DFT results

- ReCsF6 (space group R-3m): DFT (PBE) E_f -2.4 eV atom⁻¹
- Bi2Sr2O2Se3 (space group C2/m): DFT (PBE) E_f -1.5 eV atom⁻¹
- HgI2 (space group C2/m): r2SCAN+D4 E_f -0.3 eV atom⁻¹ [experiment: HgI2 (red α, tetragonal, P42/nmc): formation enthalpy -105.4 kJ/mol]
- ordered NaBr0.2Cl0.8 (space group I4/m): DFT (PBE) E_f -1.8 eV atom⁻¹
- ZrTi2Zn2 (space group I4/mmm): DFT (r2SCAN) E_f -0.2 eV atom⁻¹
- Hf2ZrNi9 (space group R-3m): DFT (r2SCAN) E_f -0.5 eV atom⁻¹
- Na2ThGe2O7 (space group C2/c): DFT (r2SCAN) E_f -2.4 eV atom⁻¹
- CsCl-type MgYb, no spin: DFT (PBE) E_f -0.1 eV atom⁻¹
- KClF2 (space group I4/mcm): r2SCAN+rVV10 E_f -1.8 eV atom⁻¹
- In2Lu4O (space group I4/mmm): DFT (r2SCAN) E_f -1.2 eV atom⁻¹
- L21 FeRu2Si: DFT (r2SCAN) E_f -0.5 eV atom⁻¹
- RuB (space group I41md): DFT (r2SCAN) E_f -0.3 eV atom⁻¹
- Os3V2Si (space group P-3m1): DFT (r2SCAN) E_f -0.4 eV atom⁻¹
- HgCsF (space group P4/nmm): DFT (r2SCAN) E_f -1.8 eV atom⁻¹
- double perovskite CrFeLa2O6 (space group R-3): DFT (PBE) E_f -2.6 eV atom⁻¹
- AlPt2Y (space group Fm-3m): DFT (PBE) E_f -1.0 eV atom⁻¹
- LaRa2SbO6 (space group Fm-3m): DFT (r2SCAN) E_f -2.8 eV atom⁻¹
- MnCaSr3O5 (space group C2/m): r2SCAN+U E_f -2.8 eV atom⁻¹
- Li2MnVF6 (space group R3): r2SCAN+U E_f -3.0 eV atom⁻¹
- Sb2O(SO4)2 (space group C2): r2SCAN+rVV10 E_f -1.4 eV atom⁻¹
- Al2ThLa (space group Amm2): DFT (r2SCAN) E_f -0.4 eV atom⁻¹
- Cu3YCa2Ge3 (space group P-62m): DFT (PBE) E_f -0.5 eV atom⁻¹
- Zn4MgCaN4 (space group P-3m1): hybrid DFT (HSE06) E_f -0.3 eV atom⁻¹
- ordered Mg0.8Zn0.2Zr (space group P4mm): DFT (r2SCAN) E_f -0.1 eV atom⁻¹